First-principles data

| formula | space group | system | functional | remark | result |
|---|---|---|---|---|---|
| O adsorbed on Rh(110) | - | oxygen coverage of 1.6 nm⁻², most stable position | rev-vdW-DF2 | this method missed its lab check on pure metals | adsorption energy (O taken from gaseous H2O minus H2, negative if exothermic) 0.10 eV |
| amorphous InGaZnO4 | - | O atom (bonded to 2 In and 1 Ga; 3.21 Å from the defect) at an O vacancy (charge 0; the missing O was bonded to 1 In, 1 Ga and 1 Zn; nearest metals Zn at 1.7 Å, Ga at 1.7 Å, In at 2.5 Å, Ga at 2.6 Å and In at 2.9 Å) | r²SCAN | such values missed their lab check; a learned potential made the glass; includes a lasting rearrangement of the glass | quadrupole coupling C_Q of ¹⁷O 5.58 MHz; field-gradient asymmetry η 0.38 |
| Cr + Se system (two neutral atoms in free space) | - | lowest-energy electronic solution found, vs. two non-interacting atoms | scalar-relativistic CCSD(T) | not checked against measurements | interaction energy (1.5 Å apart) 9.411 eV; interaction energy (1.6 Å apart) 4.820 eV; interaction energy (1.8 Å apart) -0.230 eV |
| gas-phase dissociative ionization e⁻ + Zn(NEt2)2 → Zn(NEt2)⁺ + NEt2 + 2 e⁻ | - | - | r²SCAN-D4//ωB97X-D3(BJ) | not checked against measurements | thermochemical threshold energy at 0 K 9.91 eV |
| amorphous Ga2O3 with an O vacancy | - | 180-atom supercell, sample 2 | HSE06 + transition-state theory with r²SCAN prefactors | a learned potential made the glass; not checked against measurements | log10 of the defect's diffusivity in cm²/s (at 100 °C, Fermi level at the conduction band minimum, with trapping at charge 0) -33.7; log10 of the defect's diffusivity in cm²/s (at 200 °C, Fermi level at the conduction band minimum, with trapping at charge 0) -26.7; log10 of the defect's diffusivity in cm²/s (at 300 °C, Fermi level at the conduction band minimum, with trapping at charge 0) -22.2; log10 of the defect's diffusivity in cm²/s (at 400 °C, Fermi level at the conduction band minimum, with trapping at charge 0) -19.0 |
| gas-phase dissociative ionization e⁻ + SiCl(OMe)2 → Si(OMe)2⁺ + Cl + 2 e⁻ | - | - | r²SCAN-D4//ωB97X-D3(BJ) | not checked against measurements | thermochemical threshold energy at 0 K 11.31 eV |
| the reaction CoI* → Co* + I* on Co/Si-terminated CoSi(100) | - | - | rev-vdW-DF2 | - | Co-I distance in the transition state (breaking bond) 4.50 Å; magnitude of the transition state's imaginary frequency (rigid slab) 26 cm-1; net Bader charge on the adsorbate in the transition state -0.55 e; zero-point correction to the forward barrier -0.01 eV |
| gas-phase protolysis Al(CH3CH(CH3)O)(CH3)2 + N2H4 → Al(NH2NH)(CH3)2 + CH3CH(CH3)OH | - | - | collision-limit rate theory on ωB97M-V//ωB97X-D3(BJ) | this method missed its lab check on rates; no saddle was found, and the real rate may be far lower | log10 of an upper bound on the rate constant in cm³ molecule⁻¹ s⁻¹ (100 °C, high-pressure limit) -15.8; log10 of an upper bound on the rate constant in cm³ molecule⁻¹ s⁻¹ (200 °C, high-pressure limit) -14.3; log10 of an upper bound on the rate constant in cm³ molecule⁻¹ s⁻¹ (300 °C, high-pressure limit) -13.2; log10 of an upper bound on the rate constant in cm³ molecule⁻¹ s⁻¹ (400 °C, high-pressure limit) -12.5 |
| a-In-Zn-O (cation ratio In:Zn = 1:3) | - | O atom (bonded to 1 In and 3 Zn at 2.01 to 2.16 Å), pristine, quenched model 1 | r²SCAN with semicore states | such values missed their lab check; a learned potential made the glass | quadrupole coupling C_Q of ¹⁷O 1.99 MHz |
| hydrogenated amorphous silicon nitride (SiN:H) with 20% H (modelled as Si44N62H26) | - | one HF molecule, at one cell's lowest site, centred 1.92 Å from the nearest atom of the undisturbed glass, closest contact H to N 1.45 Å, at rest | r²SCAN+rVV10 | the glass is a bond-switching model; for the intact gas, which may also react with the glass | harmonic wavenumber of the guest with the glass held still (highest mode) 1880 cm-1; harmonic wavenumber of the guest with the glass held still (2nd highest mode) 1160 cm-1; harmonic wavenumber of the guest with the glass held still (3rd highest mode) 1140 cm-1; harmonic wavenumber of the guest with the glass held still (4th highest mode) 330 cm-1; harmonic wavenumber of the guest with the glass held still (5th highest mode) 150 cm-1; harmonic wavenumber of the guest with the glass held still (6th highest mode) 120 cm-1 |
| the reaction NH* + O* → OH* + N* on Al/Sc-terminated Al3Sc(111) | - | - | rev-vdW-DF2 | not checked against measurements | reaction energy (each species adsorbed separately) 1.52 eV |
| bare W(110) | - | reaction [C6H5N3]* + Mo(CO)6 → [C6H5N3]Mo(CO)5* + CO at a full inhibitor layer of benzotriazole (bound by benzotriazole → C6H5N3*; 2.0 per nm²), 1.48 nm² cell, gas at 10 Pa | transition-state theory on r²SCAN+rVV10 | not checked against measurements; with estimated vibrations | log10 of the net rate per site in s⁻¹, ignoring competing reactions (150 °C) -10.4; log10 of the net rate per site in s⁻¹, ignoring competing reactions (250 °C) -8.9; log10 of the net rate per site in s⁻¹, ignoring competing reactions (350 °C) -7.9 |
| *NH3 + *F → *NH2 + *HF on the mixed Al/Ir-terminated IrAl(110) surface | - | - | harmonic transition-state theory on optB88-vdW//rev-vdW-DF2 | the same calculation in rev-vdW-DF2 missed its lab check on barriers | log10 of the backward rate constant in s⁻¹ (300 °C, per site at unit coverages) 9.9 |
| an O vacancy with added F near the interface of amorphous Al2O3 on amorphous InGaZn4O7 | - | 0.2 Å into the amorphous Al2O3 from interface 1 | HSE | one site in one model; a nearby site is lower; a lower state of another sort isn't counted; not checked against measurements | binding energy (positive if bound) relative to a free F atom (charge +1 before and after) 6.03 eV |
| short-circuited Pt(001)/PbTiO3(001)/Pt(001) capacitor with a tetragonal P4mm film | - | 17 cation layers, PbO-terminated, -3% biaxial strain, fcc Pt strained to match the film, abrupt interfaces, single domain | TASK on r²SCAN+rVV10 geometries | not checked against measurements | out-of-plane electric field in the film (negative if it opposes the polarization) -2.7 MV/cm |
| clean silicon (001) surface with a 2×1 reconstruction | - | reaction H2O(g) → OH* + H* (dissociative adsorption) at the two atoms of one dimer (bare Si and bare Si), 2.36 nm² slab cell | rev-vdW-DF2//r²SCAN+rVV10 | not checked against measurements | adsorption energy before reaction (negative if bound) -0.79 eV; reaction energy (from the separated reactants to the product) -2.41 eV |
| the gas-phase reaction RhCp(C4H6) → Rh(C4H6) + Cp | - | C4H6: butadiene | a collision-limit estimate on CCSD(T)//PBE0-D3(BJ) | not checked against measurements | log10 of an upper bound on the high-pressure rate constant in s⁻¹ (200 °C) -29.6; log10 of an upper bound on the high-pressure rate constant in s⁻¹ (300 °C) -20.8; log10 of an upper bound on the high-pressure rate constant in s⁻¹ (400 °C) -14.6 |
| the gas-phase dissociation Si(OMe)2(OtBu) → Si(OMe)2 + OtBu | - | - | PBE0-D3(BJ)//ωB97X-D3(BJ) | not checked against measurements | bond dissociation energy at 0 K 2.87 eV |
| α-Al2O3 | R-3c | W atom occupying an Al lattice site, neutral defect with 3 unpaired electrons, concentration 1 × 10²⁰ cm⁻³, T = 300 K, RTA | PBEsol (partly with r²SCAN force constants) + T-matrix and Boltzmann transport | the same calculation in r2SCAN missed its lab check; leaves out scattering by the defect's spin or reorientation; may not be converged in the phonon mesh | phonon frequency (below which 50% of the heat is carried) 5.3 THz; phonon mean free path (below which 50% of the heat is carried) 24 nm |
| Fe + Sn system (two neutral atoms in free space) | - | lowest-energy electronic solution found, head-on encounter, energy as E_CM | scalar-relativistic LDA | not checked against measurements | distance of closest approach (at 1000 eV) 0.612 Å; distance of closest approach (at 3000 eV) 0.4385 Å |
| layered hexagonal Al0.75Sc0.25N doped with 8.33 cat% B, held flat | - | Al32Sc12B4N48 SQS supercell, one configuration, coherent with wurtzite (0001) at -3% biaxial strain | LDA | not checked against measurements | lattice constant a 3.091 Å; lattice constant c 4.666 Å |
| one sodium atom on free-standing monolayer 1H-WSe2 with a vacancy of one tungsten and three of its selenium neighbours (cut from the upper face) | - | landing site for approach from below | r²SCAN+rVV10 | this method missed its lab check | height above the sheet's mid-plane -2.74 Å |
| the seventh intermediate in the aqueous cleavage of the Si-N bond of Si(NH2)2(OH)-NHSiH3 (a cluster model of silicon nitride) by water (helped by H3PO4) | - | 3 further explicit waters, etchant at 1 mol/L, associative path; at this point: adduct | B3LYP-D4/C-PCM | - | Si-N distance (bond to the leaving group) 1.960 Å |
| tetragonal CuGe2Hf | P4/nmm | r2SCAN-optimized geometry | LAK + Boltzmann transport with a constant relaxation time | the same calculation in r2SCAN missed its lab check on Hall coefficients for a constant mean free path | ordinary weak-field Hall coefficient at 295 K (negative if electron-like) (field along a) 4.30 ×10⁻¹⁰ m³/C; ordinary weak-field Hall coefficient at 295 K (negative if electron-like) (field along c) 0.294 ×10⁻¹⁰ m³/C; ordinary weak-field Hall coefficient at 295 K (negative if electron-like) (averaged over directions) 2.97 ×10⁻¹⁰ m³/C |
| the aqueous equilibrium [Ti(OH)4(H2O)2] + C5H8O2 ⇌ [Ti(C5H7O2)(OH)3(H2O)] + 2 H2O | - | ligand, in any protonation state: acetylacetonate | PBE0-D3(BJ)/SMD//B3LYP-D4 with 12 explicit outer waters | not checked against measurements, and ωB97M-V/SMD's mean absolute error on binding constants is 1.8 log units | log10 of the equilibrium constant at 25 °C 10.2 |
| gaseous CuF2 | - | name: copper difluoride | B2GP-PLYP-D3(BJ)//ωB97X-D3(BJ) | - | vertical ionization energy 13.35 eV |
| Hf-substituted perovskite SrTiO3 (1 Hf on Ti sites per 4 formula units) | - | biaxially strained (110) film, ε = 0%, space group P1, pseudo-cubic frame with a ≤ b | GGA-PBEsol | not checked against measurements; for one orientation of the dopants; the cell is polar, so this may be a frozen ferroelectric's response; omits the quantum motion that keeps real SrTiO3 non-polar; includes local shifts around the defects | ionic polarization from formal charges 14.0 μC/cm² |
| bond scission of adsorbed CH3CH2OH that gives CH3CH2O* and H* on cobalt (0001) | - | - | RPBE//rev-vdW-DF2 | - | activation barrier from the adsorbed reactant 0.88 eV; energy of the transition state relative to the gas-phase reactant 0.95 eV |
| aqueous [In(C4H4O6)(OH)(H2O)2] | - | octahedral, singlet, ligand bound by 1 alcohol OH and 2 carboxyl O, protonated at alcohol O and coordinated alcohol O; ligand, in any protonation state: L-tartrate | ωB97M-V/SMD//B3LYP-D4 with 12 explicit outer waters | - | total intrinsic atomic orbital charge on the outer waters 0.20 e |
| amorphous oxide with a metal composition of In:Ga:Zn = 3:1:2 | - | O atom (bonded to 2 Ga and 1 Zn; 3.98 Å from the defect) at an O vacancy (charge 0; the missing O was bonded to 1 In, 1 Ga and 2 Zn; nearest metals Ga at 1.7 Å, In at 1.9 Å, Zn at 2.4 Å, Zn at 2.9 Å and Zn at 2.9 Å) | LAK on r²SCAN geometries | such values missed their lab check; a learned potential made the glass; includes a lasting rearrangement of the glass | quadrupole coupling C_Q of ¹⁷O 5.26 MHz |
| amorphous oxide with a metal composition of In:Ga:Zn = 2:1:2 | - | O atom (bonded to 1 In, 1 Ga and 1 Zn at 1.82 to 2.13 Å), pristine, quenched model 2 | HSE06 on r²SCAN geometries | such values missed their lab check; a learned potential made the glass | quadrupole coupling C_Q of ¹⁷O 5.37 MHz |
| gas-phase reaction Al(CH3CH(CH2)CH3)2(CH2CHCH2) → Al(CH3CH(CH2)CH3)(CH2CHCH2) + CH3CH(CH2)CH3 | - | - | RPBE//PBE0-D3(BJ) | not checked against measurements | reaction enthalpy at 298 K 243.7 kJ/mol |